Simulation summary

According to ωB97M-V//r²SCAN+rVV10, the ligand transfer F* + Zn(C2H5)2 → C2H5* + ZnF(C2H5), which hands C2H5 to a top Al atom (originally bonded to 6 F) on α-AlF3(01-12) at its sixfold site (1.92 nm² cell) (remark: not checked against measurements) has an adsorption energy before reaction (negative if bound) of -1.22 eV and a reaction energy (from the separated reactants to the separated products) of 0.83 eV. According to ωB97X-D3(BJ), the pre-reaction complex of the gas-phase oxidative addition Mo(CH2CHCHCH2)2 + NH3 → MoH(CH2CHCHCH2)2(NH2) (triplet) has a N-H distance (bond that the reaction breaks) of 1.01 Å, a N-H Mayer bond order (bond that the reaction breaks) of 0.96, a Mo-N distance (bond that the reaction forms) of 2.25 Å, a Mo-N Mayer bond order (bond that the reaction forms) of 0.38, a Mo-H distance (bond that the reaction forms) of 2.76 Å and a Mo-H Mayer bond order (bond that the reaction forms) of 0.00. According to ωB97M-V/SMD//B3LYP-D4, the aqueous cleavage of the Ge-Ge bond of Ge(OGeH3)2(GeH3)-GeH3 (a cluster model of germanium under its native oxide) by water (3 further explicit waters, in pure water, associative path) (remark: this method missed its lab check) has a Gibbs energy of the reactant complex relative to the separated reactants (25 °C) of 12.5 kJ/mol, a Gibbs energy of the first intermediate relative to the separated reactants (adduct, 25 °C) of 102.6 kJ/mol, a Gibbs energy of the second transition state relative to the separated reactants (Ge-Ge breaks, 25 °C) of 138.5 kJ/mol, a Gibbs energy of the second intermediate relative to the separated reactants (with the bond broken and a new group on the center, 25 °C) of 127.1 kJ/mol and a Gibbs energy of the product complex relative to the separated reactants (25 °C) of -2.4 kJ/mol. According to DFT-r2SCAN, ruthenium diffusing interstitially in titanium [#194] (remark: this method missed its lab check) has an energy of the highest saddle above the substitutional guest of 1.57 eV.